DFT results

amorphous Si3N4 with surface NH2 (4.3 nm⁻²) and NH (4.3 nm⁻²), band of the bend of NH bonded to two Si (the lower in wavenumber of 2 such; one mode per cell) at the reacting site before the step N-H* + Hf(NMe2)4 → N-Hf(NMe2)3* + HNMe2, 1.2 nm² cell; r2SCAN+rVV10 (remark: such values missed their lab check in r2SCAN+rVV10; one small patch, and a learned potential made the glass); harmonic vibrational wavenumber ν̃ 1081 1/cm; harmonic wavenumber after deuteration (H → D) 888 1/cm
hydroxylated (101) face of α-cristobalite SiO2 with 4.9 OH nm⁻² present as single silanols, band of the C-C stretch of CH2 bonded to two C (mixed with the bend of CH bonded to two C and Ir; rock of CH2 bonded to two C; the 3rd highest in wavenumber of 4 such; one mode per cell) at the reacting site after the step O-H* + Ir(EtCp)(cod) → O-Ir(cod)* + EtCpH (cod = 1,5-cyclooctadiene), 1.6 nm² cell; DFT-PBEsol (remark: such values missed their lab check in r2SCAN+rVV10; another conformer than in r2SCAN+rVV10; the product may have lower forms); harmonic vibrational wavenumber ν̃ 871 1/cm
hydroxylated monoclinic HfO2(001) slab carrying 7.6 bridging OH groups per square nanometer, band of the O-H stretch of hydrogen-bonded OH bonded to two Hf (one mode per cell) at the reacting site after the step O-H* + O-MoO2Cl* → (O)2MoO2* + HCl (earlier: MoO2Cl2 binds at O-H and loses Cl as HCl), 1.1 nm² cell; rev-vdW-DF2 (remark: such values missed their lab check in r2SCAN+rVV10; the product may have lower forms); harmonic vibrational wavenumber ν̃ 2784 1/cm
4H-SiC(0001), with one H on each top Si atom, gain peak (mostly the rock of CH3 bonded to N; the 3rd highest in wavenumber of 3 such) in the infrared difference spectrum (after less before, reacting groups only, field normal to the surface, 20 cm-1 line width) of the step Si-H* + Hf(NMe2)4 → Si-Hf(NMe2)3* + HNMe2, 1.0 nm² cell; r2SCAN+rVV10 (remark: the product may have lower forms); harmonic vibrational wavenumber ν̃ 1071 1/cm
dimerized Si(100) slab (2×1 reconstruction, one terminal H per dimer atom), band of the Si-H stretch of SiH bonded to three Si (the lower in wavenumber of 2 such; one mode per cell) at the reacting site after the step Si-H* + Mo(NtBu)2(NMe2)2 → Si-Mo(NtBu)2(NMe2)* + HNMe2, 1.2 nm² cell; DFT-PBEsol (remark: the product may have lower forms); harmonic vibrational wavenumber ν̃ 2070 1/cm
a-InGaZnO4 (6.9 OH/nm²), band of the W-F stretch of F bonded to W (the higher in wavenumber of 2 such; one mode per cell) at the reacting site after the step O-H* + O-WF5* → (O)2WF4* + HF (earlier: WF6 binds at O-H and loses F as HF), 1.2 nm² cell; rev-vdW-DF2 (remark: such values missed their lab check in r2SCAN+rVV10; one small patch, and a learned potential made the glass; the product may have lower forms); harmonic vibrational wavenumber ν̃ 665 1/cm
hydroxylated bixbyite Y2O3(111), with 3.1 bridging OH per nm², band of the bend of OH bonded to three Y (the higher in wavenumber of 2 such; one mode per cell) at the reacting site after the step O-H* + MoO2Cl2 → O-MoO2Cl* + HCl, 1.9 nm² cell; rev-vdW-DF2 (remark: such values missed their lab check in r2SCAN+rVV10; the product may have lower forms); harmonic vibrational wavenumber ν̃ 607 1/cm
germanium (100)-(2×1) surface with one OH group and one hydrogen atom per dimer and the groups lined up on one side of the row, band of the Ge-O stretch of OH bonded to Ge (4 modes per cell) at the reacting site before the step O-H* + SiMe3(NMe2) → O-SiMe3* + HNMe2, 1.3 nm² cell; r2SCAN+rVV10; intensity-weighted band center in the harmonic approximation 658 1/cm; harmonic wavenumber after deuteration (H → D) 644 1/cm
cassiterite (tin dioxide), Ga_Sn–H_i center, charge 0, Cs symmetry, local vibrational mode: the highest of 4, mainly a stretch of O-H; HSE06 at r2SCAN's lattice; ω_harm 3546 1/cm
bare (0001)-oriented Ru, band of the antisymmetric deformation of CH3 bonded to three Ru (2 modes per cell) at the reacting site after the step InMe3 → InMe2* + Me*, 1.0 nm² cell; rev-vdW-DF2 (remark: such values missed their lab check in r2SCAN+rVV10; the product may have lower forms); intensity-weighted band center in the harmonic approximation 1273 1/cm
clean GaAs(110), band of the umbrella of CH3 bonded to Si (3 modes per cell) at the reacting site after the step SiMe3(NMe2) → SiMe3* + NMe2*, 1.4 nm² cell; rev-vdW-DF2 (remark: the product may have lower forms); intensity-weighted band center in the harmonic approximation 1212 1/cm
bare Cu(111), band of the C-H stretch of CH bonded to two C (one mode per cell) at the reacting site after the step RuCp2 → Ru(C5H5)* + C5H5*, 0.9 nm² cell; DFT-PBEsol (remark: such values missed their lab check in r2SCAN+rVV10; the product may have lower forms); harmonic vibrational wavenumber ν̃ 3032 1/cm
bixbyite indium oxide, W_In–O_i center, charge +3, C1 symmetry, further mode above the host's phonon bands: the 3rd highest of 3, largest on an O with 4 In as neighbours; DFT (r2SCAN); ω_harm 642 1/cm
α-Al2O3(0001) (hydroxylated, bridging OH: 15.3 nm⁻²), band of the bend of CH bonded to two C and Ru (mixed with the C-C stretch of CH bonded to two C and Ru; the 3rd highest in wavenumber of 5 such; 2 modes per cell) at the reacting site after the step O-H* + RuCp2 → O-Ru(C5H5)* + CpH, 1.4 nm² cell; DFT-PBEsol (remark: such values missed their lab check in r2SCAN+rVV10; the product may have lower forms); intensity-weighted band center in the harmonic approximation 970 1/cm
bare Ir(111), band of the skeletal bend at N bonded to two C, Hf and Ir (mixed with the Hf-N stretch of N bonded to two C, Hf and Ir; the higher in wavenumber of 2 such; one mode per cell) at the reacting site after the step Hf(NMe2)4 → Hf(NMe2)3* + NMe2*, 1.0 nm² cell; r2SCAN+rVV10 (remark: such values missed their lab check in r2SCAN+rVV10; the product may have lower forms); harmonic vibrational wavenumber ν̃ 538 1/cm; harmonic wavenumber after deuteration (H → D) 473 1/cm
hexagonal lanthanum oxide (space group P-3m1), N_O–Si_La center, charge +2, at a 4-fold site of O, C1 symmetry, local vibrational mode: the highest of 5, shared by the defect's N and Si; DFT (r2SCAN) (remark: its lab check passed, but had no case like this); ω_harm 857 1/cm; harmonic frequency with the defect's ²⁸Si replaced by ³⁰Si 843 1/cm; harmonic vibrational frequency with the defect's ¹⁴N replaced by ¹⁵N 856 1/cm; harmonic vibrational frequency with ¹⁸O substituted for ¹⁶O at an O site 1.65 Å from the defect Si atom 840 1/cm
zinc-blende indium phosphide (space group F-43m), Si_In center, charge +1, Td symmetry, local vibrational mode: the highest of 2 found about its light atoms, 3-fold degenerate; RPBE at r2SCAN's lattice (remark: further local modes may be missing); ω_harm (64-site cell, 1 k-point) 416 1/cm